Computed values

At the derived from a calculation of masses (PBEsol's bands fitted to HSE06's, without spin-orbit coupling) level, BaHI (P4/nmm) (carriers: electrons) shows a limited density-of-states mass of the electrons in HSE06 of 0.49 mₑ.

At the derived from a calculation of masses (PBEsol's bands fitted to HSE06's, without spin-orbit coupling) level, Ca2ThSb2I2 (R-3m, #166) (carriers: electrons) shows a limited density-of-states mass of the electrons in HSE06 of 1.50 mₑ.

At the derived from a calculation of masses (PBEsol's bands fitted to HSE06's, with spin-orbit coupling) level, SiAsH (P3m1, #156) shows a limited density-of-states mass of the electrons in HSE06 of 1.05 mₑ.

At the derived from a calculation of masses (PBEsol's bands fitted to HSE06's, with spin-orbit coupling) level, LiBeSb (F-43m) shows a limited density-of-states mass of the electrons in HSE06 of 1.74 mₑ.

At the derived from a calculation of masses (PBEsol's bands fitted to HSE06's, without spin-orbit coupling) level, ZrSeS (P21/m, #11) shows a limited density-of-states mass of the electrons in HSE06 of 1.15 mₑ.

At the derived from a calculation of masses (PBEsol's bands fitted to HSE06's, with spin-orbit coupling) level, ZnAl2Te4 (I-4, #82) (carriers: electrons) shows a limited density-of-states mass of the electrons in HSE06 of 0.42 mₑ.